Calculated properties

When a surface Hf atom (bonded to 6 O, and to Cl of the adsorbate; 1.4 Å below the adsorbate-free surface's top heavy atom) beside intact adsorbed Cl2 on clean monoclinic HfO₂(1̄11) surface (surface coverage 0.76 nm⁻²) is calculated with r²SCAN+rVV10 (remark: at best metastable, as a reacted form is lower), the length of the shortest hafnium–oxygen bond is 2.04 Å, the longest Hf-O bond distance is 2.18 Å and the substrate–adsorbate bond distance d(Hf–Cl) is 2.65 Å.